Mo3 V1 (No. 71) was studied in LDA (remark: doubtful: it includes the strain energy of another functional's geometry), where its enthalpy of formation equals -0.1 eV atom⁻¹.

Within MS-B86bl, Sc3Ru2Au (P4/mmm) is found to have a mean density of states in a window of roughly ±0.4 eV centred on EF of 0.419 states/eV per atom.

the Al1 Mg4 Pt5 (1 1 0) surface (No. 123) (film 8.3 angstroms in thickness) was studied in r2SCAN, where its mean density of states in a window of roughly ±0.2 eV centred on EF equals 0.355 states/eV per atom.

Within MACE-MPA-0 (machine-learned potential), rock-salt indium monoselenide (No. 225) is found to have a polycrystalline longitudinal sound velocity of 3.038 km/s, a vt (polycrystal) of 1.633 km/s and a θD^el of 182.1 K. Experimentally, InSe (hexagonal) has a Debye temperature of 190 K.

Within PBEsol, Cu1 Ni2 Ru1 (No. 187) is found to have a θD^el of 445.9 K.

Within SevenNet-0 (machine-learned potential), ordered ZrIrSi0.25Ge0.75 (No. 6) is found to have a vt (polycrystal) of 1.818 km/s and a θD^el of 238.4 K.

the Au8 Cu1 Ge2 (0 1 0) surface (No. 12) (film 5.3 angstroms in thickness) was studied in HSE06, where its mean density of states in a window of roughly ±0.2 eV centred on EF equals 0.224 states/eV per atom.

Within revPBE0, S2 Se1 Sn6 Te3 (No. 12) (remark: doubtful) is found to have a theoretical largest gap near EF of 0.772 eV and a theoretical ε(lowest unoccupied) − ε(highest occupied) of 0.772 eV.